rVV10 gives neutral v_Sn in U2Ir2Sn in P4/mbm (30-atom cell) an electronic density of states near the Fermi level (within about 0.4 eV) of 2.019 states/eV per atom, an electron spin polarization in an energy window around EF of 45.91 % and a highest spin moment of any atom of 1.031 μB.
r²SCAN-L predicts that Cl_O (next to 2 Ir and 1 W) in IrWO5 in Amm2 (1 in 20) has an electronic density of states near the Fermi level (within about 0.4 eV) of 0.340 states/eV per atom.
HSE06 predicts that Ga_Al (site 1 of 5) in MgLa2Al7 in P-4m2 (1 in 28) has an electronic density of states near the Fermi level (within about 0.4 eV) of 0.394 states/eV per atom.
AM05 gives TiPd4Al3 in R-3m an electronic density of states near the Fermi level (within about 0.4 eV) of 0.557 states/eV per atom.
HSE06 gives neutral Pd_Mg in Mg2TiPd9 in P4/mmm (48-atom cell) an electronic density of states near the Fermi level (within about 0.4 eV) of 0.558 states/eV per atom.
r2SCAN predicts that In_Al in Ca2PdAl3 in R-3m (1 in 12) has an electronic density of states near the Fermi level (within about 0.4 eV) of 0.443 states/eV per atom.
HSE06+D3(BJ) gives 1T-platinum(IV) selenide an electronic density of states near the Fermi level (within about 0.4 eV) of 0.141 states/eV per atom.
r²SCAN+SOC predicts that V9Se8 in P1 has an electronic density of states near the Fermi level (within about 0.4 eV) of 0.609 states/eV per atom.
MS0 gives neutral v_Au in ZrAuGa2 in P4/mmm (32-atom cell) an electronic density of states near the Fermi level (within about 0.4 eV) of 0.404 states/eV per atom.
r2SCAN gives Mo_Zr in Mg3ZrCu4 in R-3m (1 in 4) an electronic density of states near the Fermi level (within about 0.4 eV) of 0.418 states/eV per atom.
PBEsol predicts that a neutral Zn-on-Ti antisite (site 2 of 2) in Ti3Pt2PdZnIn2 in Amm2 (27-atom cell) has an electronic density of states near the Fermi level (within about 0.4 eV) of 0.685 states/eV per atom.
r2SCAN gives RhCoZnGa in F-43m an electronic density of states near the Fermi level (within about 0.4 eV) of 0.478 states/eV per atom.
r²SCAN+D3(BJ) gives neutral v_Al in LaYGa2Al2 in P-3m1 (24-atom cell) an electronic density of states near the Fermi level (within about 0.4 eV) of 0.569 states/eV per atom.
MS-PBEl predicts that MnP-type palladium monosilicide in Pnma has an electronic density of states near the Fermi level (within about 0.4 eV) of 0.273 states/eV per atom.
HSE06 gives Sr2Au3Ga6 in P31m an electronic density of states near the Fermi level (within about 0.4 eV) of 0.353 states/eV per atom.
r²SCAN+SOC predicts that Nb_V (site 2 of 4) in HfTa3V4C8 in Pm (1 in 8) has an electronic density of states near the Fermi level (within about 0.4 eV) of 0.403 states/eV per atom.